Formula & Space group & System & Theory & Remark & Result \\
\hline
AlCl3 adsorbed on fluorinated wurtzite ZnO(10-10), with 11.9 F per nm² & - & coverage 0.75 per nm², intact & RPA@PBEsol//r2SCAN+rVV10 & not checked against measurements; counts from the monomer, though the vapour can be largely dimers; the surface is metastable, as it has a lower form; at best metastable, as a reacted form is lower in r2SCAN+rVV10; a bond of the surface opens & E_ad (negative values indicate attraction to the surface) -1.76 eV \\
ordered Hf0.5Zr0.5O2 & P21 & gallium-on-zirconium substitution, alloy with an ordered atomic arrangement & HSE06 hybrid DFT & the host's gap may be too narrow; not checked against measurements & (+/−) level relative to the valence band maximum 1.22 eV; (+/−) level's depth below the conduction band minimum 4.53 eV \\
NiAl (110) surface, bare before adsorption, with 13.0 × 10¹⁴ I atoms/cm² adsorbed & - & reaction HI(g) → I(surface) + 1/2 H2(g), simulation cell with a 0.92 nm² cross-section parallel to the surface & RPBE//r2SCAN+rVV10 & r2SCAN+rVV10 missed its lab check; a rebuilt layer, which a real surface needn't reach & mean differential reaction energy over the range from zero to this coverage -0.28 eV \\
dissociation step AlH2(N(CH3)3)(ad) → AlH2(ad) + N(CH3)3(ad) on the Co(0001) slab & - & - & harmonic transition-state theory on rev-vdW-DF2 & this method missed its lab check on barriers; only an estimate, as no saddle converged; a reactant or product has no intact minimum; further bonds break past the saddle & log10(k_1/s⁻¹), forward step, T = 200 °C -1.2; log10(k_1/s⁻¹), forward step, T = 300 °C 1.3; log10(k_1/s⁻¹), forward step, T = 400 °C 3.0 \\
monoclinic HfO2 & P21/c & complex formed by a tin-on-hafnium substitution and a magnesium-on-hafnium substitution, charge 0, atom: O with 1 O at 1.49 Å, 1 Mg at 2.06 Å and 1 Hf at 2.20 Å, 2.1 Å from the defect & HSE06 ΔSCF on r2SCAN geometries & such values missed their lab check & ΔE_B(O 1s) relative to the same site in the perfect lattice 2.25 eV; O 1s core-level binding energy shift relative to the average over O sites in the perfect crystal 1.99 eV \\
gas-phase dissociative ionization e⁻ + CrO2H(OiPr) → CrO2(OiPr)⁺ (rearranged) + H + 2 e⁻ & - & - & ωB97M-V//ωB97X-D3(BJ) & not checked against measurements & 0 K thermochemical threshold energy 10.41 eV \\
Nb(110) with a terrace F coverage of 0.8 nm⁻² & - & etch step *NbF3 + *F → NbF4(g) (the Nb is an adatom, and takes F from the terrace), simulation cell with a 1.23 nm² cross-section parallel to the surface & transition-state theory on r2SCAN+rVV10 & not checked against measurements; a higher saddle may lie on the way; the products lie above the transition state & log10 of the barrier-crossing rate constant in s⁻¹ at 25 °C 3.1; log10 of the barrier-crossing rate constant in s⁻¹ at 250 °C 7.7; log10 of the barrier-crossing rate constant in s⁻¹ at 600 °C 10.1 \\
CaGe & Cmcm & c < a < b setting & r2SCAN + Boltzmann transport with electron-phonon scattering & this method missed its lab check & ρ_ph along the a axis at 295 K 33.3 μΩ·cm; electron-phonon resistivity at 295 K along [010] 70.7 μΩ·cm; electrical resistivity due to phonon scattering at 295 K, current along c 24.2 μΩ·cm; phonon-limited resistivity 3/Tr(σ) at 295 K 35.1 μΩ·cm; electron mean free path at 295 K, ρλ/ρ_ph 8.50 nm \\
pristine molybdenum (110) substrate & - & surface Mo atom (bonded to 10 Mo, and to Si of the adsorbate; 0.1 Å above the adsorbate-free surface's top heavy atom; one of 2 alike) beside reacted SiH2I2 (split into Si (on Mo), 2 × H (on Mo) and 2 × I (on Mo)), 0.89 nm⁻² coverage & RPBE ΔSCF on r2SCAN+rVV10 geometries & its lab check passed, but had no case like this; other products may be lower & molybdenum 3d5/2 electron binding energy below the Fermi level after calibration against a single experimental peak 227.80 eV; binding energy offset of the molybdenum 3d5/2 photoemission peak from the substrate's own peak -0.10 eV \\
gas-phase protolysis Cu(Me-amd) + N2H4 → Cu(NH2NH) + HMe-amd & - & HMe-amd: N,N'-dimethylacetamidine, Me-amd: N,N'-dimethylacetamidinate & transition-state theory with Eckart tunneling on PBE0-D3(BJ)//ωB97X-D3(BJ) & the same calculation in ωB97M-V missed its lab check on rates; in ωB97M-V at 300 °C it's limited by the products' separation, so only an upper bound; overstated, as the saddle lies below the reactants; the pair may be trapped as a complex & log10(k_∞/cm³ molecule⁻¹ s⁻¹) at 100 °C -17.1; log10(k_∞/cm³ molecule⁻¹ s⁻¹) at 200 °C -15.2; log10(k_∞/cm³ molecule⁻¹ s⁻¹) at 300 °C -13.9; log10(k_∞/cm³ molecule⁻¹ s⁻¹) at 400 °C -13.0 \\
the reaction AlH3Br* + WBr4* → WHBr4* + AlH2Br* on W(110) & - & - & harmonic transition-state theory on rev-vdW-DF2 & this method missed its lab check on barriers; the path may rise further; only an estimate, as no saddle converged; a reactant or product has no intact minimum & common logarithm of the rate constant of the forward reaction in s⁻¹ per site, at 200 °C and unit coverages 5.5; common logarithm of the rate constant of the forward reaction in s⁻¹ per site, at 300 °C and unit coverages 6.7; common logarithm of the rate constant of the forward reaction in s⁻¹ per site, at 400 °C and unit coverages 7.5 \\
initially bare RuAl(110), after adsorbing 8.0 Cl per nm² & - & reaction Cl(g) → Cl(surface), 1.00 nm² cell & RPBE//r2SCAN+rVV10 & r2SCAN+rVV10 missed its lab check; r2SCAN+rVV10's magnetism here may be an artefact & mean differential reaction energy over the range from zero to this coverage -2.99 eV \\
self-trapped holes (a peroxide at charge +2) in amorphous In-Zn oxide (In:Zn = 2:1) & - & on atoms within a few Å of an O site at the top of the valence band, originally bonded to Zn at 1.89 Å, In at 2.05 Å, Zn at 2.10 Å, In at 2.19 Å & DD-PBE0 & a learned potential made the glass; not checked against measurements, and a related check on crystals missed; one site in one model; includes a lasting rearrangement of the glass & (2+/0) level's depth below the conduction band minimum 1.50 eV; (2+/0) level relative to the valence band maximum 1.13 eV \\
Si-I & - & complex formed by a substitutional nitrogen impurity and a substitutional nitrogen impurity, charge 0, D3d symmetry, local vibrational mode: the 2nd highest of 2, shared by the defect's N and N, 2-fold degenerate & RPBE at r2SCAN's lattice & - & vibrational wavenumber in the harmonic approximation using a cell with 64 sites and a single k point 654 cm-1 \\
W(NtBu)2(NMe2)2 adsorbed on α-cristobalite SiO2(101) with 4.9 single silanols per nm² & - & not dissociated, surface concentration 0.61E14 cm-2 & r2SCAN+rVV10 & - & Bader charge on the adsorbate (net, positive for electron loss) 0.12 e; VL shift upon adsorption -0.86 eV \\
GaN(0001) with OH and H2O coadsorbed in a 3:1 ratio and occupying all top-layer Ga sites & - & band of the scissor of OH2 bonded to Ga (the lower in wavenumber of 2 such; 2 modes per cell), cell covering 1.0 square nanometres & rev-vdW-DF2 & the slab has an unscreened polarization field & harmonic vibrational frequency (intensity-weighted average) 1493 cm-1 \\